Simulation summary

Compound & Space group & Case & Theory & Result & experiment \\
\hline
Cs2PtBr6 & Fm-3m & - & PBE & density 4.624 g/cm³; mean distance to the nearest neighbour 2.821 Å; lattice constant a 11.05 Å; mean distance from the Cs site to its 12 nearest neighbours 3.917 Å & a = 10.67 Å (K2PtCl6 type) \\
La3Ti2RuO9 & P4/mmm & - & PBEsol & density 6.976 g/cm³; mean distance to the nearest neighbour 2.085 Å; lattice constant a 3.940 Å; lattice constant c 11.61 Å; mean distance from the Ru site to its 6 nearest neighbours 1.974 Å & - \\
Sr2ZrPbO6 & Pmm2 & - & PBEsol & density 6.440 g/cm³; mean distance to the nearest neighbour 2.166 Å; lattice constant a 4.148 Å; lattice constant b 8.311 Å; lattice constant c 4.260 Å; mean distance from the Pb site to its 5 nearest neighbours 2.108 Å & - \\
AuAg & P4/mmm & - & PBEsol & density 15.12 g/cm³; mean distance to the nearest neighbour 2.856 Å; lattice constant a 2.856 Å; lattice constant c 4.103 Å; mean distance from the Ag site to its 12 nearest neighbours 2.871 Å & - \\
wurtzite AlN & P63mc & - & LDA & density 3.313 g/cm³; mean distance to the nearest neighbour 1.880 Å; lattice constant a 3.095 Å; lattice constant c 4.953 Å; mean distance from the N site to its 4 nearest neighbours 1.883 Å & density 3.26 g/cm³ (hexagonal, theoretical), a = 3.11, c = 4.98 Å (wurtzite) \\
NbW & Pm-3m & - & PBE & density 13.57 g/cm³; mean distance to the nearest neighbour 2.802 Å; lattice constant a 3.235 Å; mean distance from the Nb site to its 8 nearest neighbours 2.802 Å & - \\
beta-brass (CuZn) & Pm-3m & -3.6% biaxial strain in the (110) plane & r2SCAN & density 8.999 g/cm³; mean distance to the nearest neighbour 2.440 Å; shortest distance from Cu to its first shell of neighbours 2.440 Å; longest distance from Cu to its first shell of neighbours 2.544 Å; strain normal to the (110) plane 2.502 % & unstrained CuZn (zhanghengite, Pm-3m): density 8.32 g/cm³ (calculated from X-ray cell) \\
ReMoO6 & P4mm & - & PBEsol & density 5.815 g/cm³; mean distance to the nearest neighbour 1.843 Å; lattice constant a 5.333 Å; lattice constant c 3.797 Å; mean distance from the Re site to its 5 nearest neighbours 1.864 Å & - \\